First-principles data

When the V_B–C_B center in zinc-blende BN (charge 0, spin 1, about Cs symmetry, nucleus: B with 4 N at 1.51 to 1.60 Å, 4.01 Å from the atom with the most spin, mean of 2 alike) is calculated with r2SCAN on HSE06 geometries, the ¹¹B quadrupolar coupling constant CQ is -0.72 MHz and the Voronoi spin population of the atom is -0.004 electrons.

We ran r2SCAN ΔSCF on r2SCAN+rVV10 geometries on a surface Hf atom (bonded to 7 O; 1.5 Å below the adsorbate-free surface's top heavy atom) beside reacted Ta(NtBu)(NEt2)3 (turned into C16H40N4Ta (with H from the slab, on O)) on (-111)-oriented monoclinic HfO₂ after surface hydroxylation (2.3 × 10¹⁴ terminal and 2.3 × 10¹⁴ bridging OH groups/cm²) (coverage 0.57 per nm²) (remark: its lab check passed, but had no case like this; other products may be lower; less sure for a transition metal in a compound) and found that its Hf 4f7/2 CLS relative to the substrate component is -0.21 eV, its initial-state component of the Hf 4f7/2 binding energy shift with respect to the substrate line is -0.25 eV and its final-state term of ΔEB(Hf 4f7/2) relative to the substrate peak is 0.04 eV.

When the short-circuited TiN(111)/wz-Al₀.₆₇Sc₀.₃₃N(0001)/TiN(111) heterostructure with each electrode terminated by its Ti plane (8 cation planes thick, ordered alloy with zigzag chains of the rarer cation, rock-salt TiN strained to fit the film, abrupt single-domain model, with Hf in place of all the outermost cations at its top interface, at the bottom electrode) is calculated with RPBE on r2SCAN+rVV10 geometries (remark: the same calculation in r2SCAN+rVV10 missed its lab check; the electrode is strained by up to 5.6%; includes any change in the interface's bonding), the n-type SBH difference between polarization states (away from minus toward the electrode) is -1.23 eV.

We ran TASK on r2SCAN geometries on Ge (Fd-3m) with Zn on 0.781% of the Ge sites (3.4×10²⁰ cm⁻³) (periodic array of neutral dopants, at the undoped r2SCAN lattice, no spin-orbit coupling, conduction band edge taken at L) (remark: not checked against measurements) and found that its valence band maximum minus Fermi energy for the pristine crystal with an equal number of holes in the rigid-band picture is 0.361 eV and its rigid-band DOS at EF of the host at the same p-type carrier concentration is 3.1e+21 per eV per cm³.

We ran HSE06 on r2SCAN+rVV10 geometries on GaN, layered hexagonal, buckling suppressed by constraint, cation-site dopants Li (4.17%) and Ti (8.33%) (stress-free, one quasi-random Ga42Ti4Li2N48 cell) (remark: not checked against measurements) and found that its ΔEv relative to wurtzite (anion alignment) is 0.21 eV and its conduction-band offset relative to the wurtzite phase, aligned at the anions is 0.00 eV.

When La on Zr's site next to Y on Zr's site in HfZrO4 (space group Pc) (polar orthorhombic phase, Hf and Zr in alternate (001) planes, charge -1, spin 1/2, about C1 symmetry, nucleus: Hf with 7 O at 2.03 to 2.26 Å, 2.06 Å from the atom with the most spin) is calculated with HSE06 (remark: this charge is never the stable one; the isotropic part lacks core polarization), the isotropic component of the ¹⁷⁷Hf hyperfine tensor is -25.9 MHz and the dipolar ¹⁷⁷Hf hyperfine coupling constant T (A∥ = a_iso + 2T) is -0.78 MHz.

We ran r2SCAN on HSE06 geometries on the Ca_Ga–B_Ga center in GaN (charge 0, spin 1/2, about Cs symmetry, nucleus: N with 3 Ga at 1.96 Å, with the most spin) and found that its ¹⁴N quadrupole coupling constant e²qQ/h is 4.00 MHz and its Voronoi spin population of the atom is 0.794 electrons.

We ran r2SCAN on Mo₃Si (space group Pm-3n, #223) (Cr3Si-type structure, in tension along [110], other stresses relaxed) (remark: past the first instability in r2SCAN) and found that its length of the most stretched Mo–Si bond at 20% tensile strain is 3.254 Å, its length of the most stretched Mo–Si bond at 22.5% tensile strain is 3.319 Å, its length of the most stretched Mo–Si bond at 25% tensile strain is 3.383 Å, its length of the most stretched Mo–Si bond at 27.5% tensile strain is 3.448 Å, its length of the most stretched Mo–Si bond at 30% tensile strain is 3.509 Å and its length of the most stretched Mo–Si bond at 32.5% tensile strain is 3.567 Å.

We ran optB86b-vdW on r2SCAN geometries on a Mn_Mo center in MoP (space group P-6m2, #187) (remark: not checked against measurements) and found that its dissolution energy of Mn with elemental bulk Mn and Mo as reference states is 0.89 eV.

We ran r2SCAN+rVV10 on a shorted capacitor of wurtzite AlN (0001) between NiAl(110) electrodes (8 cation planes thick, CsCl-type NiAl strained to fit the film, abrupt single-domain model, polarized from bottom to top, with one N moved from the film's outermost layer into the electrode at the top interface, one per 42 Å², neutral cell, planes counted from the interface that the polarization points away from) (remark: not checked against measurements; the electrode is strained by up to 6.0%) and found that its defect-induced band shift in cation layer 7 with respect to the Fermi level is -0.46 eV and its defect-induced band shift in cation layer 8 with respect to the Fermi level is -0.40 eV.

We ran LAK on r2SCAN geometries on an In atom (bonded to 6 O at 2.10 to 2.53 Å) in amorphous multicomponent oxide with In, Ga and Zn cations in a mole ratio of 2:1:3 (defect-free, quenched sample 7) (remark: such values missed their lab check, which had only other elements; a learned potential made the glass) and found that its ¹¹⁵In NMR quadrupolar coupling parameter C_Q is 164 MHz.

We ran HSE06 on interstitial Ru in 4H-SiC (space group P63mc) (4H polytype, charge -1, spin 1/2, about C1 symmetry, nucleus: Ru with 4 C at 2.00 to 2.17 Å and 6 Si at 2.16 to 2.48 Å, part of the defect and with the most spin) and found that its Voronoi spin population of the atom is 0.350 electrons, its integrated s spin density inside the atomic PAW sphere is 0.001 electrons, its p-orbital spin population in the atom's PAW sphere is 0.009 electrons and its integrated d spin density inside the atomic PAW sphere is 0.322 electrons.

We ran LAK on r2SCAN geometries on a Ga atom (bonded to 5 O at 1.89 to 2.16 Å) (the lower in coupling of 2 such) in non-crystalline Ga₂O₃ (defect-free, quenched sample 6) (remark: such values missed their lab check; a learned potential made the glass) and found that its ⁷¹Ga NMR quadrupolar coupling parameter C_Q is -17.8 MHz.

We ran optB88-vdW//rev-vdW-DF2 on the surface reaction Si₂H₆* → SiH₃SiH₂* + H* on silicon-terminated tetragonal WSi₂(112) precovered with 4.8 CH₃/nm² (1.24 nm² cell) (remark: not checked against measurements; the layer rearranges into a higher form than its reference, and a lower one may exist) and found that its reaction energy with each species adsorbed separately is 0.27 eV.

We ran r2SCAN on a Si dangling bond (backed by two Si and one O) near the interface of HfO2 on Si(001) (0.4 Å into the Si from interface 1, the upper (001) face of Si against HfO2, total charge 0, reaction: Si-H + H2O → Si-OH + H2) (remark: one path at one site in one model; the reactants have a lower arrangement; the start differs between HSE06 and r2SCAN; not checked against measurements) and found that its E_rel of the initial state (ref. charge-neutral passivated site alone and free H₂O) is 0.34 eV.

When the reaction Mo(CH2CHCH2)Cp(CO)2* → Mo(CH2CCH2)Cp(CO)2* + H* on Mo(321) precovered with 10.8 O per nm² (1.67 nm² cell) is calculated with RPBE//rev-vdW-DF2, the energy of the activated complex relative to the reactant in the gas phase is 2.10 eV.